RuRh5Al6 in Immm | DFT-r2SCAN | interband contribution to ε2 at 0.5 eV: 16 | interband contribution to ε2 at 0.75 eV: 18 | interband contribution to ε2 at 1 eV: 21 | interband contribution to ε2 at 1.25 eV: 23 | interband contribution to ε2 at 1.5 eV: 21 | interband contribution to ε2 at 2 eV: 17
monoclinic Ca2HfSnO6 in No. 14 | DFT-r2SCAN | K/G: 1.77 | longitudinal sound velocity vL: 6.88 km/s | vt: 3.91 km/s | Debye-averaged speed of sound: 4.34 km/s | Debye temperature TD: 557 K | lower limit of lattice thermal conductivity: 1.5 W/mK
TiCoZn in Cmcm | DFT-r2SCAN | Ti-site Vzz: 2.49 ×10²¹ V/m² | asymmetry parameter of the electric field gradient at Ti: 0.37 | abs(CQ) for Ti: 14.9 MHz | max. NQR freq. (Ti): 3.14 MHz | Co-site Vzz: -0.63 ×10²¹ V/m² | asymmetry parameter of the electric field gradient at Co: 0.05
tetragonal LaZrAsO in No. 129 | DFT-r2SCAN | La–O nearest-neighbor distance: 2.42 Å | Zr–As nearest-neighbor distance: 2.72 Å
monoclinic K3Fe(CN)6 in No. 14 | DFT-r2SCAN | spin splitting between the valence band edges: 0.59 eV | fully spin-polarised energy range at the bottom of the conduction band: 3.22 eV
orthorhombic ZrRh in No. 63 | DFT-r2SCAN | unscreened free-carrier plasma energy ħω_p: 3.93 eV | lowest principal unscreened plasma frequency: 2.39 eV | energy of the lowest plasmon mode: 12.21 eV | solar energy absorption of an opaque layer: 44 % | T_lum (film thickness 10 nm): 24 % | width of the photon-energy range with hyperbolic dispersion: 0.00 eV
trigonal InGeTe3 in No. 162 | r²SCAN+rVV10 | in-plane electron effective mass m*ab: 0.43 mₑ | electron effective mass along the c axis: 0.33 mₑ
Ag3In2Sn2 in C2/m | DFT-r2SCAN | incompressibility: 58 GPa